r2SCAN run on Ir (space group Fm-3m), in shear on (110) along [001], other stresses relaxed (remark: past the first instability in r2SCAN) finished: minimum Ir–Ir distance at maximum stress among atoms that are neighbors in the unstrained crystal = 2.56 angstrom, largest separation of initially neighboring iridium atoms at the highest stress reached = 3.04 angstrom